* Zr8Cu2AsP [P4/m], 2 + 2 superlattice: PET-OMat-S (machine-learned potential) volume 19 Å³/atom
* InCuSeS [Pm], 2 + 2 superlattice: DFT (r2SCAN) mean distance from S to its 4 nearest neighbours 2.405 Å, mean distance from Se to its 4 nearest neighbours 2.521 Å
* WMoBC$_{2}$ [Pmm2], 2 + 2 superlattice: DFT (r2SCAN) volume 9 Å³/atom
* AlRbAs [C2/m]: DFT (r2SCAN) mean electron mass 0.40 m_e
* AlNiCuB$_{2}$ [Cmmm], 1 + 1 superlattice: r2SCAN-L density of states within about 0.4 eV of the Fermi level 0.281 states/eV per atom
* Co$_{4}$Si [I4/m]: PET-OMat-S (machine-learned potential) elastic constant C44 123.5 GPa, highest zone-centre vibration of the computed cell 304.7 cm⁻¹, Poisson's ratio (Hill average) 0.297, longitudinal speed of sound in a polycrystal 6.025 km/s, transverse speed of sound in a polycrystal 3.238 km/s, elastic Debye temperature 489.1 K
* AlCoFeMnSc$_{2}$ [P2/m], 2 + 2 superlattice: DFT (r2SCAN) net moment 0.7 μB/atom
* molybdenum dinitride [P$\bar{6}$m2]: PET-OMAD-S (machine-learned potential) energy of formation -0.5 eV/atom